First-principles data

* ZrGa on ZnO(000-1): DFT-r2SCAN areal energy density of the interface -3.01 J m⁻²
* K2S(110) with a GaP(110) overlayer: r2SCAN+rVV10 with HSE06 band edges band offset VBM(film) − VBM(substrate) 1.76 eV, band offset CBM(film) − CBM(substrate) 0.62 eV
* KNdTe2(10-14) grown on AlAs(110): r2SCAN+rVV10 work of separation W_sep 0.33 J m⁻², closest atomic contact across the interface 2.63 angstrom, interface dipole potential -0.69 eV
* monolayer WSSe (S side down) on Sb(01-12): r2SCAN+rVV10 rigid work of separation 0.345 J m⁻², WF of the contact 4.291 eV, vacuum-level shift ΔE_vac upon sheet adsorption -0.586 eV
* film of W(110) on TaN-terminated Ta2N(11−21): r2SCAN+rVV10 work of separation W_sep 4.86 J m⁻², adhesion energy Wad (capped at twice the metal's surface energy) 4.86 J m⁻², contact angle 76 °, film–substrate separation 2.28 angstrom
* YNi3 on InGaAs2(001): DFT-r2SCAN areal energy density of the interface -0.34 J m⁻²
* C2/m Pt3Si(10-1) on Fm-3m Co2FeAl(110): r2SCAN+rVV10 work of separation W_sep 3.96 J m⁻², closest atomic contact across the interface 2.20 angstrom, contact potential difference (CPD) 0.42 eV
* CuZn on β-Ga2O3(100): r2SCAN with HSE06 band edges (remark: this method failed its lab check) electron Schottky barrier 0.71 eV, hole Schottky barrier 3.47 eV
* Al5C3N(0001) grown on tetragonal PbTiO3(100): r2SCAN+rVV10 work of separation W_sep 1.78 J m⁻², closest atomic contact across the interface 1.88 angstrom, interface dipole potential 0.12 eV
* W0.25Mo0.75Te2/HfS2 heterobilayer: r2SCAN+rVV10 with HSE06 band edges (remark: unreliable, as it has next to no gap; this method failed a lab check: barrier for holes) band offset VBM(bottom layer) − VBM(top layer) -1.764 eV
* Ta3Au on Si(110): r2SCAN with HSE06 band edges (remark: this method failed its lab check) electron Schottky barrier 0.36 eV, hole Schottky barrier 0.76 eV
* I4/mmm VNi3(101) on P63/mmc Zr(0001): r2SCAN+rVV10 work of separation W_sep 5.02 J m⁻², closest atomic contact across the interface 2.33 angstrom, contact potential difference (CPD) 0.28 eV
* P63/mmc NbSe2(0001) on Fd-3m Si(111): r2SCAN+rVV10 closest atomic contact across the interface 2.34 angstrom
* a-Al0.7Zr0.3O1.65/GaN gate stack: r2SCAN with hybrid band edges (remark: a learned potential made the glass) valence band offset (barrier for holes) 1.457 eV
* Os3Ni gate on a-HfO2: DFT-r2SCAN (remark: a learned potential made the glass) work function of the metal surface exposed by separating the interface 4.712 eV, unrelaxed work of adhesion 2.167 J m⁻²
* AlInN2(110) [wurtzite (10-10)] grown on Cs2P3(111): r2SCAN+rVV10 work of separation W_sep 0.56 J m⁻², closest atomic contact across the interface 2.52 angstrom, interface dipole potential 2.04 eV
* film of Sr(111) on YB-terminated YB2(11−21): r2SCAN+rVV10 work of separation W_sep 1.82 J m⁻², adhesion energy Wad (capped at twice the metal's surface energy) 0.86 J m⁻², contact angle 0 °, film–substrate separation 1.98 angstrom
* CoSi on Si(100), with B segregated at the interface: r2SCAN with HSE06 band edges (remark: this method failed its lab check) electron Schottky barrier 0.88 eV, hole Schottky barrier 0.24 eV
* Fm-3m Co(100) on Cmc21 Bi2SiO5(100): r2SCAN+rVV10 with HSE06 band edges (remark: this method failed a lab check: a barrier's change between two metals on one substrate) hole Schottky barrier 2.41 eV
* LaPd3 on diamond(110): DFT-r2SCAN areal energy density of the interface 4.39 J m⁻²
* MnTiO3(0001) grown on CsH(111): r2SCAN+rVV10 work of separation W_sep 0.66 J m⁻², closest atomic contact across the interface 1.74 angstrom, interface dipole potential 1.45 eV
* Pnma YCrO3(100) on Fm-3m K2S(110): r2SCAN+rVV10 work of separation W_sep 1.10 J m⁻², closest atomic contact across the interface 2.52 angstrom, interface dipole potential 1.73 eV
* SrTl(100) grown on As2Se3(010): r2SCAN+rVV10 (remark: this method failed a lab check: work of separation) work of separation W_sep 2.49 J m⁻²
* t-HfO2(101) with an InS(101) overlayer: r2SCAN+rVV10 with HSE06 band edges band offset VBM(film) − VBM(substrate) 2.53 eV, band offset CBM(film) − CBM(substrate) -1.89 eV